At the r2SCAN level, interstitial Fe in monoclinic HfO2 (space group P21/c) (net spin 3 μB at charge +1 and 2 μB at charge 0) (remark: the host also self-traps holes; such energies were too low in their lab check) shows a vertical photoluminescence energy for hole capture at charge 0 of 2.74 eV.
At the r2SCAN level, Ge_La in hexagonal lanthanum(III) oxide (space group P-3m1) (total magnetic moment 1 μB for q = -2 and 0 μB for q = -3) (remark: one charge is never the lowest (negative U); it has rearranged away from the named sites; the host also self-traps holes; such energies were too low in their lab check) shows a vertical photoluminescence energy for hole capture at charge -3 of 2.62 eV.
According to DD-r²SCAN, Cl on C's site next to a vacancy of Si in 4H-SiC (space group P63mc) (on the hexagonal site of C and the quasi-cubic site of Si, net spin 2 μB at charge +1 and 1 μB at charge 0) (remark: the spin is unsure; such values missed their lab check) has a photon energy of vertical emission on electron capture at charge +1, if radiative of 1.49 eV, a vertical photoionisation energy for electron release from charge state 0 of 2.19 eV, a vertical photoluminescence energy for hole capture at charge 0 of 1.31 eV and an E_abs for hole photoemission to the valence band from q = +1 (vertical) of 2.01 eV.
According to DD-r²SCAN, Ca on Ga's site next to Cd on Ga's site in wurtzite GaN (space group P63mc) (net spin 1 μB at charge +1 and 0 μB at charge 0) (remark: the spin is unsure; may be a broken-symmetry spin state; such values missed their lab check) has a photon energy of vertical emission on electron capture at charge +1, if radiative of 3.01 eV and an E_abs for hole photoemission to the valence band from q = +1 (vertical) of 0.68 eV.
According to HSE06, Na_i-C_Si in diamond cubic elemental silicon (total magnetic moment 1 μB for q = 0 and 0 μB for q = -1) (remark: one charge is never the lowest (negative U); the pair isn't bound at some charges; such energies were too low in their lab check) has a photon energy of vertical emission on electron capture at charge 0, if radiative of 0.22 eV, a vertical photoionisation energy for electron release from charge state -1 of 0.61 eV, a vertical photoluminescence energy for hole capture at charge -1 of 0.53 eV and an E_abs for hole photoemission to the valence band from q = 0 (vertical) of 0.92 eV.
According to r2SCAN, H_i-V_Ge in zinc-blende Si0.5Ge0.5 (space group F-43m) (alloy with ordered site occupancy, spin-only moment 1 μ_B at charge state 0, 0 μ_B at charge state -1) (remark: the same atoms are lower as another defect; the spin is unsure; a lower electronic state was found; such energies were too low in their lab check) has a photon energy of vertical emission on electron capture at charge 0, if radiative of 0.20 eV and an E_abs for hole photoemission to the valence band from q = 0 (vertical) of 0.58 eV.
At the HSE06 level, O_Sb in zinc-blende gallium(III) antimonide (total magnetic moment 0 μB for q = +1 and 1 μB for q = 0) (remark: one charge is never the lowest (negative U); such energies were too low in their lab check) shows a photon energy of vertical emission on electron capture at charge +1, if radiative of 0.06 eV, a vertical photoionisation energy for electron release from charge state 0 of 0.62 eV, a vertical photoluminescence energy for hole capture at charge 0 of 0.15 eV and an E_abs for hole photoemission to the valence band from q = +1 (vertical) of 0.70 eV.
According to DD-r²SCAN, Sn_Ga-Li_Zn in indium gallium zinc oxide (space group P2/m) (cation-ordered cell, M = 1 μB at charge +1, M = 0 μB at charge 0) (remark: such values missed their lab check) has a photon energy of vertical emission on electron capture at charge +1, if radiative of 1.87 eV and an E_abs for hole photoemission to the valence band from q = +1 (vertical) of 2.21 eV.
At the HSE06 level, H_i in fluorite calcium difluoride (total magnetic moment 1 μB for q = 0 and 0 μB for q = -1) (remark: one charge is never the lowest (negative U); such energies were too low in their lab check) shows a photon energy of vertical emission on electron capture at charge 0, if radiative of 1.64 eV, a vertical photoionisation energy for electron release from charge state -1 of 5.89 eV, a vertical photoluminescence energy for hole capture at charge -1 of 3.55 eV and an E_abs for hole photoemission to the valence band from q = 0 (vertical) of 7.81 eV.
According to HSE06, N_i in cubic gallium(III) arsenide (μ_tot(q = +1) = 0 μB, μ_tot(q = 0) = 1 μB, q = +1 in a metastable atomic configuration) (remark: such energies were too low in their lab check) has a photon energy of vertical emission on electron capture at charge +1, if radiative of 1.23 eV and an E_abs for hole photoemission to the valence band from q = +1 (vertical) of 0.12 eV.
According to HISS, Pd on Ge's site in diamond-cubic Ge (space group Fd-3m) (net spin 1 μB at charge -1 and 0 μB at charge -2) (remark: the spin is unsure; such values missed their lab check) has a photon energy of vertical emission on electron capture at charge -1, if radiative of 0.13 eV, a vertical photoionisation energy for electron release from charge state -2 of 0.41 eV, a vertical photoluminescence energy for hole capture at charge -2 of 0.65 eV and an E_abs for hole photoemission to the valence band from q = -1 (vertical) of 0.94 eV.
According to DD-r²SCAN, vanadium incorporated on the aluminum sublattice in rhombohedral lanthanum aluminum oxide (total magnetic moment 0 μB for q = +2 and 1 μB for q = +1) (remark: such values missed their lab check) has a photon energy of vertical emission on electron capture at charge +2, if radiative of 3.44 eV, a vertical photoionisation energy for electron release from charge state +1 of 5.37 eV, a vertical photoluminescence energy for hole capture at charge +1 of 0.88 eV and an E_abs for hole photoemission to the valence band from q = +2 (vertical) of 2.81 eV.
According to HISS, C_i in monoclinic zirconium oxide (space group P21/c) (μ_tot(q = -1) = 1 μB, μ_tot(q = -2) = 0 μB, q = -2 in a metastable atomic configuration) (remark: one charge is never the lowest (negative U); such values missed their lab check) has a photon energy of vertical emission on electron capture at charge -1, if radiative of 0.49 eV and a vertical photoionisation energy for electron release from charge state -2 of 3.02 eV.
According to r2SCAN, vanadium incorporated on the gallium sublattice in beta-gallia (gallium site having 6 oxygen neighbours, mean distance 2.00 Å, excess of spin-up over spin-down worth 1 μB at charge +1 and 2 μB at charge 0) (remark: such energies were too low in their lab check) has a photon energy of vertical emission on electron capture at charge +1, if radiative of 0.24 eV and a vertical photoionisation energy for electron release from charge state 0 of 2.02 eV.
According to HISS, Cu on Ti's site in rutile TiO2 (space group P42/mnm) (net spin 4 μB at charge +1 and 3 μB at charge 0) (remark: the same atoms are lower as another defect; depends on the cell's size; such values missed their lab check) has a photon energy of vertical emission on electron capture at charge +1, if radiative of 1.98 eV.
At the DD-r²SCAN level, V_O-La_Zr in ordered Hf0.5Zr0.5O2 (space group Pc) (O site, 1 Hf + 2 Zr neighbours at a mean 2.11 Å, net moment 0 μB at charge +1 and 1 μB at charge 0) (remark: such values missed their lab check) shows a photon energy of vertical emission on electron capture at charge +1, if radiative of 0.89 eV and a vertical photoionisation energy for electron release from charge state 0 of 3.19 eV.
According to DD-r²SCAN, H_i-V_O in low quartz (silicon dioxide) (μ_tot(q = 0) = 1 μB, μ_tot(q = -1) = 0 μB, q = 0 in a metastable atomic configuration) (remark: one charge is never the lowest (negative U); such values missed their lab check) has a photon energy of vertical emission on electron capture at charge 0, if radiative of 0.69 eV, a vertical photoionisation energy for electron release from charge state -1 of 5.94 eV, a vertical photoluminescence energy for hole capture at charge -1 of 4.64 eV and an E_abs for hole photoemission to the valence band from q = 0 (vertical) of 9.89 eV.
At the HISS level, H_i-F_O in α-aluminium oxide (space group R-3c) (μ_tot(q = +3) = 1 μB, μ_tot(q = +2) = 0 μB, q = +3 in a metastable atomic configuration) (remark: the pair isn't bound at some charges; such values missed their lab check) shows a photon energy of vertical emission on electron capture at charge +3, if radiative of 7.08 eV and an E_abs for hole photoemission to the valence band from q = +3 (vertical) of 2.37 eV.
According to r2SCAN, Sc_Ce in cubic cerium(IV) oxide (total magnetic moment 1 μB for q = 0 and 0 μB for q = -1) (remark: such energies were too low in their lab check) has a photon energy of vertical emission on electron capture at charge 0, if radiative of 0.92 eV and an E_abs for hole photoemission to the valence band from q = 0 (vertical) of 1.31 eV.
At the HSE06 level, Re_In in c-indium sesquioxide (6-coordinate In site, mean In–O bond length 2.18 Å, spin-only moments 2 μB (charge +2) and 3 μB (charge +1), charge +2 in a higher-lying local minimum) (remark: the host also self-traps holes; such energies were too low in their lab check) shows a vertical photoluminescence energy for hole capture at charge +1 of 0.90 eV.
At the HISS level, Zr on Ga's site in zinc-blende GaP (space group F-43m) (net spin 1 μB at charge 0 and 2 μB at charge -1) (remark: such values missed their lab check) shows a photon energy of vertical emission on electron capture at charge 0, if radiative of 0.21 eV, a vertical photoionisation energy for electron release from charge state -1 of 0.37 eV, a vertical photoluminescence energy for hole capture at charge -1 of 2.17 eV and an E_abs for hole photoemission to the valence band from q = 0 (vertical) of 2.33 eV.
At the r2SCAN level, Cu_Mg in rock-salt magnesia (total magnetic moment 2 μB for q = +1 and 1 μB for q = 0) (remark: such energies were too low in their lab check) shows a photon energy of vertical emission on electron capture at charge +1, if radiative of 3.37 eV, a vertical photoionisation energy for electron release from charge state 0 of 5.52 eV, a vertical photoluminescence energy for hole capture at charge 0 of 0.17 eV and an E_abs for hole photoemission to the valence band from q = +1 (vertical) of 2.32 eV.
According to DD-r²SCAN, H_i-C_N in beta-trisilicon tetranitride (3-coordinate N site, mean N–Si bond length 1.73 Å, spin-only moments 0 μB (charge +2) and 1 μB (charge +1), charge +1 in a higher-lying local minimum) (remark: a lower electronic state was found; one charge is never the lowest (negative U); the pair isn't bound at some charges; such values missed their lab check) has a photon energy of vertical emission on electron capture at charge +2, if radiative of 2.70 eV and an E_abs for hole photoemission to the valence band from q = +2 (vertical) of 4.25 eV.
According to HISS, Rh_Sn in cassiterite (stannic oxide) (total magnetic moment 2 μB for q = +1 and 1 μB for q = 0) (remark: such values missed their lab check) has a photon energy of vertical emission on electron capture at charge +1, if radiative of 2.20 eV, a vertical photoionisation energy for electron release from charge state 0 of 3.63 eV, a vertical photoluminescence energy for hole capture at charge 0 of 0.42 eV and an E_abs for hole photoemission to the valence band from q = +1 (vertical) of 1.85 eV.